First-principles data

SiGe (P3m1), +3.6% uniaxial strain along [11-20], other dimensions held; Tersoff (force field); strain energy per atom 13.72 meV per atom; σ (uniaxial, tension positive) 5.614 GPa
TiCr2Ge6 (C222), -1.5% biaxial strain in the (001) plane; PET-OMat-S (machine-learned potential); strain energy per atom 4.403 meV per atom; average in-plane normal stress (+ tensile, − compressive) -3.314 GPa
monoclinic CdPb5Te6 (C2/m), -2% uniaxial strain along [100]; GFN1-xTB (tight binding); strain energy per atom 1.640 meV per atom; σ (uniaxial, tension positive) -0.848 GPa
willemite-II Si3N4 (I-43d), -1.5% biaxial strain in the (110) plane; PET-OMAD-S+D3(BJ) (machine-learned potential); strain energy per atom 7.494 meV per atom; average in-plane normal stress (+ tensile, − compressive) -8.583 GPa
InGaAlP3 (P3m1), +2.25% biaxial strain in the (11-20) plane; PET-OMAD-S (machine-learned potential); strain energy per atom 9.998 meV per atom; average in-plane normal stress (+ tensile, − compressive) 3.208 GPa
trigonal Sn2TiS4Se2 (P3m1), +4.5% shear strain between [1-100] and [0001]; r2SCAN+D3(BJ); strain energy per atom 1.589 meV per atom; τ 0.514 GPa
monoclinic ordered In0.25Ga0.25Al0.5N (Cm), -1.6% biaxial strain in the (001) plane; PET-OMAD-S+D3(BJ) (machine-learned potential); strain energy per atom 5.947 meV per atom; average in-plane normal stress (+ tensile, − compressive) -5.190 GPa
rhombohedral ordered Mg0.5Zn0.5O (R-3m), -2% uniaxial strain along [0001]; AM05; strain energy per atom 3.525 meV per atom; σ (uniaxial, tension positive) -5.205 GPa